When ZrNiAl₂ (space group Cmcm) is calculated with r2SCAN, the mean atomic volume is 15.6 Å^3/atom.
We ran r2SCANh on CoIBr (space group I212121) and found that its formation energy is -0.68 eV atom⁻¹.
We ran r2SCAN on TiKrCl3 (space group P63/mmc) and found that its formation energy is -1.54 eV atom⁻¹.
When MnWO₄ (manganese(II) tungstate) (space group F4̄3m) is calculated with PBE, the calculated density is 3.03 g/cm^3, the E_hull (compound itself excluded from the hull) is -33 meV atom⁻¹ and the atomisation energy per atom is 6.10 eV atom⁻¹. In experiments on MnWO4 (P2/c), the density is 7.2 g/cm³.
When ScHf₂O₆ (space group P4₂/mnm) is calculated with PBE, the magnetic moment is 0.08 Bohr magnetons per atom.
When BiMg₂O₂(AsO₄) (space group Cmcm) is calculated with r2SCAN, the magnetic moment is 0.00 Bohr magnetons per atom.
When PaPS (space group I4/mmm) is calculated with r2SCAN, from the elastic constants, the polycrystalline P-wave velocity VP is 4.92 km s⁻¹, the polycrystalline transverse sound velocity is 2.80 km s⁻¹ and the θD from the elastic constants Cij is 345 K.
When Fe₂Co₃RuGe₂ (space group P4̄m2) is calculated with r2SCAN, the max. atomic moment is 3.12 μ_B, the magnetization is 1.33 T, the Fermi-level spin polarization magnitude is 100 % and the energy of the lowest non-ferromagnetic order relative to the ferromagnetic state is 230.5 meV per magnetic atom.